GGA-PBEsol gives tetragonal In6AlP7 (I-4m2, no. 119) a conduction-band effective mass of 0.07 mₑ.
HSE06 hybrid DFT gives tetragonal Ca2LaInN (P4/mmm, no. 123) a formation energy from the elements of -0.78 eV per atom.